| Compound | Symmetry | Method | Electron effective mass m* [m₀] |
|---|---|---|---|
| orthorhombic ErNdSe3 | Cmcm | r²SCAN+rVV10 | 0.55 |
| cubic Pu3CdTl4O12 | Im-3m | DFT-r2SCAN | 3.90 |
| tetragonal ZnBa2O2F2 | I4/mmm | DFT-r2SCAN | 0.48 |
| triclinic Ga2Fe3Si3 | P-1 | DFT-r2SCAN | 5.20 |
| monoclinic TiInCs2I6 | C2/m | r²SCAN+U+rVV10 | 2.90 |
| monoclinic C10H8CdN2O2S2 | P2_1/c | r²SCAN+rVV10 | 5.10 |
| orthorhombic Mg7Ba6F26 | Immm | DFT-r2SCAN | 0.53 |
| triclinic C28H20N6 | P-1 | r²SCAN+rVV10 | 5.50 |